At the r²SCAN+rVV10 level, the (110) surface of Mg2SSe (P4/mmm) (5.3 Å film) shows a calculated band gap of 3.43 eV.
According to mBJ, triclinic Mg4SiGe3N8 (P1, #1) has a calculated band gap of 4.63 eV.
At the PBE level, the (110) cubic CsKSnCl6 surface (F-43m, #216) (7.4 Å thick film) shows a calculated band gap of 2.79 eV.
When AlP (F-43m) is measured, the band gap is 2.45 eV (300 K). According to PBE+D3, wurtzite AlP (P63mc) has a calculated band gap of 1.96 eV.
According to HSE06, tetragonal Ag2CaNI (P4/mmm, #123) (remark: doubtful: the step to a band edge, which was taken from another method's bands, may not hold here) has a calculated band gap of 1.08 eV.
At the HSE06 level, CaMgTe2 (P3m1) shows a calculated band gap of 3.12 eV.
At the HSE06@PBE level, the (010) surface of GaAl2P2As (Imm2) (7.8 Å film) shows a calculated band gap of 1.94 eV.
At the HSE06@PBE level, orthorhombic In2GaAlAsP3 (Pmm2, #25) shows a calculated band gap of 1.53 eV.
According to revPBE, the (100) tetragonal In5P3Bi2 surface (I-4m2, #119) (8.8 Å thick film) has a calculated band gap of 0.28 eV.
According to LDA, the (11-20) trigonal BeZn2S3 surface (P3m1, #156) (3.7 Å thick film) has a calculated band gap of 3.29 eV.
At the r²SCAN0 level, cubic YF3 (Pm-3m, #221) shows a calculated band gap of 10.43 eV.
According to HSE06@PBE, monoclinic Mo4S3TeSe4 (Pm, #6) has a calculated band gap of 1.19 eV.